| Compound | Space group | Case | Theory | Remark | Surface energy σ [J/m²] | experiment |
|---|---|---|---|---|---|---|
| PdSSe(001) | P21/c | 5.7 Å film | RPBE | doubtful: it includes the strain energy of another functional's geometry | 0.38 | - |
| HfSi2Zr(010) | P21/m | 3.8 Å film | PET-MAD-S 1.6 (machine-learned potential) | - | 1.96 | - |
| NaCl-type OSr(001) | - | 7.7 Å film | SevenNet-l3i5 (machine-learned potential) | - | 0.54 | - |
| Ta2NbSi6 | C222 | (001) surface, 19.7 Å film | SevenNet-0 (machine-learned potential) | - | 1.56 | - |
| AlInN2(110) | I-42d | 5.0 Å film | PBEsol | - | 1.96 | - |
| Cd3S2Se2Zn(010) | Cm | 10.3 Å film | Stillinger-Weber (force field) | - | 0.88 | - |
| In2NSb(11-20) | R3m | 3.9 Å film | r2SCAN | doubtful: it includes the strain energy of another functional's geometry | 0.18 | - |
| Ru3Sb(111) | Pm-3m | 9.0 Å film | MACE-MPA-0 (machine-learned potential) | - | 1.20 | - |
| Au3CuSn4 | C2/m | (100) surface, 5.4 Å film | PBEsol+D3(BJ) | doubtful: it includes the strain energy of another functional's geometry | 1.58 | - |
| GeNi2Si(010) | Pmc21 | 11.3 Å film | r2SCAN+rVV10 | doubtful: it includes the strain energy of another functional's geometry | 2.44 | - |
| NiSiTa(110) | F-43m | 6.0 Å film | PBEsol | - | 2.19 | - |
| CGeSi2(100) | Pmn21 | 5.0 Å film | PET-OMat-S (machine-learned potential) | - | 0.91 | - |
| Ca3Cl2Cu2O4(101) | I4/mmm | 7.6 Å film | PBE | - | 0.73 | - |
| B6La(111) | Pm-3m | 11.9 Å film | PBE | doubtful: it includes the strain energy of another functional's geometry | 1.55 | - |
| AlCo(10-10) | R-3m | 6.2 Å film | PBE | doubtful: it includes the strain energy of another functional's geometry | 1.67 | - |
| AlGa2N3(11-20) | P3m1 | 8.0 Å film | WC | doubtful: it includes the strain energy of another functional's geometry | 2.16 | - |
| PtSeTe(11-20) | P3m1 | 5.9 Å film | PBEsol | doubtful: it includes the strain energy of another functional's geometry | 0.84 | - |
| Nb2VCN2 | I4/mmm | (110) surface, 6.5 Å film | PET-OMat-S (machine-learned potential) | - | 1.04 | - |
| Be2NbSi2Y(11-20) | P-3m1 | 7.5 Å film | r2SCAN | - | 1.71 | - |
| InGaN2 | R3m | (11-20) surface, 6.8 Å film | vdW-DF-cx | doubtful: it includes the strain energy of another functional's geometry | 1.56 | - |
| B3NP2(100) | Imm2 | 9.0 Å film | LAK | doubtful: it includes the strain energy of another functional's geometry | 1.10 | - |
| O2Zr(100) | P42/nmc | 5.4 Å film | PBEsol | - | 1.76 | O2Zr (tetragonal, P42/nmc): mean surface energy 0.9 J/m² (powder, nanostructure, surface enthalpy, nanocrystalline, area from XRD crystallite size, oxide melt solution calorimetry) |
| C49 Si2Ti(001) | - | 5.4 Å film | LDA | doubtful: it includes the strain energy of another functional's geometry | 2.08 | - |
| scheelite-type CaO4W(001) | - | 11.5 Å film | PET-OMAD-S (machine-learned potential) | - | 0.49 | - |